DFT results

PET-OMat-S (machine-learned potential) predicts that Ag2InGaTe4 in I-42m has a shear modulus (Hill average) of 14.26 GPa, a Young's modulus (Hill average) of 37.96 GPa, an elastic constant C11 of 48.69 GPa, an elastic constant C12 of 32.50 GPa, an elastic constant C13 of 31.27 GPa and an elastic constant C33 of 50.36 GPa.
PBEsol predicts that the (110) surface plane of tetragonal Ca3CuN2O in No. 123 (thickness t = 4.9 Å) has a work function of 3.23 eV.
r2SCAN predicts that monoclinic ordered RbAl0.5In0.5BiH in No. 6 has an energy of mixing from RbInBiH and RbAlBiH in the P3m1 structure of 1.906 meV/atom.
WC gives Tl replacing Cd (Tl_Cd) (site 1 of 4) in rhombohedral Cd4Te7Zn3 in No. 160 (1 of 12 replaced) (remark: doubtful) a net spin moment of the cell of 0.162 μB and a largest spin moment on one atom of 0.021 μB.
AM05 gives the (10-10) surface of PdAu3 in P63/mmc (9.8 Å film) a density of states within about 0.2 eV of the Fermi level of 0.311 states/eV per atom.
HSE06 predicts that Cd substituting for Cu in ScCuSnS3 in P21/m (1 in 6) has a calculated widest gap near the Fermi level of 1.436 eV and a calculated gap between filled and empty levels of 0.000 eV.
SevenNet-0 (machine-learned potential) predicts that trigonal Au2In3 in No. 164 has a shear modulus (Hill average) of 4.39 GPa, a Young's modulus (Hill average) of 12.71 GPa, an elastic constant C11 of 54.52 GPa, an elastic constant C12 of 40.48 GPa, an elastic constant C13 of 38.37 GPa and an elastic constant C33 of 40.09 GPa.
PBEsol gives a neutral Ge vacancy defect (v_Ge) (site 3 of 8) in monoclinic Ge4Sn3 in No. 8 (Ge-rich case, periodic cell with 42 atoms) (remark: doubtful: it relaxed to a cell whose proportions differ from the given one's by over 8%) a formation energy of 1.43 eV.
HISS gives tetragonal COTi4 in No. 109 a density of states within about 0.4 eV of the Fermi level of 0.329 states/eV per atom.
SevenNet-l3i5+D3(BJ) (machine-learned potential) gives a neutral Al-on-Sc antisite (Al_Sc) (site 2 of 2) in monoclinic AlN6Sc4Y in No. 12 (36-atom host supercell, chemical potentials taken from the elemental phases) a formation energy of 1.92 eV.
PBEsol gives the (11-20) surface of IrCu3 in R-3m (5.2 Å film) a work function of 4.77 eV.
LDA gives As substituting for Si in Ge5Si in P31m (8.33% As) a calculated gap between filled and empty levels of 0.000 eV.
PBEsol predicts that the (11-20) surface of Hf2N2Se in P63/mmc (7.2 Å film) has a surface energy of 1.49 J/m².
HSE06 gives a neutral Cs vacancy defect (v_Cs) in rhombohedral Br2CsTl in No. 166 (28 atoms per supercell) a net spin moment of the cell of 1 μB and a largest spin moment on one atom of 0.065 μB.
HSE06 predicts that monoclinic CoIr2Ru in No. 8 (remark: doubtful: it includes the strain energy of another functional's geometry) has a formation energy of -0.01 eV per atom.
r2SCAN+D3(BJ) gives Se substituting for Ag in delafossite AgInO2 in R-3m (1 in 16) a substitution energy of 0.81 eV.